First-principles data

r2SCAN+U run on BaCoO3 (Cmcm) finished: distance to the next valence band of its spin = 0.28 eV
r2SCAN+rVV10 run on FrCuPuTe3 (Cmcm) finished: distance to the next valence band of its spin = 0.03 eV
r2SCAN+U run on gillespite I (BaFeSi4O10) finished: distance to the next valence band of its spin = 0.00 eV, distance to the valence top of the other spin = 0.28 eV
r2SCAN+U run on NiAu2F8 (P2_1/c) finished: distance to the next valence band of its spin = 0.06 eV
r2SCAN+rVV10 run on Gd2H2I3Br (P3m1) finished: distance to the next valence band of its spin = 0.14 eV
r2SCAN+U run on monoclinic UMo5O16 finished: distance to the next valence band of its spin = 0.10 eV
r2SCAN meta-GGA run on Ce2MnO2Te2 (C2/m) finished: distance to the next valence band of its spin = 0.00 eV
r2SCAN+rVV10 run on RbLuMnTe3 (Cmcm) finished: distance to the next valence band of its spin = 0.03 eV
r2SCAN+U run on Mn2GeO4 (Pbam) finished: distance to the next valence band of its spin = 0.00 eV
r2SCAN+rVV10 run on Rb2LiNpS4 (P2/m) finished: distance to the next valence band of its spin = 0.38 eV
r2SCAN+rVV10 run on ordered K1.5Na0.5NpTe3 (C2/m) finished: distance to the next valence band of its spin = 0.00 eV
r2SCAN+U run on NdMnO4 (I4_1/amd) finished: distance to the next valence band of its spin = 0.05 eV
r2SCAN+U run on Na2TiV2O6 (C2/m) finished: distance to the next valence band of its spin = 0.13 eV
r2SCAN meta-GGA run on Ca2RuSbO6 (P21/c) finished: distance to the next valence band of its spin = 0.00 eV
r2SCAN+rVV10 run on C24H24FeN6O2S2 (P-1) finished: distance to the next valence band of its spin = 1.91 eV, distance to the valence top of the other spin = 1.39 eV
r2SCAN meta-GGA run on BaCe2CoN4 (Cmcm) finished: distance to the next valence band of its spin = 0.00 eV